Computed values

According to GFN1-xTB (tight binding), Al<sub>4</sub>AsP<sub>3</sub> [P-43m] has a bulk modulus of 70 GPa.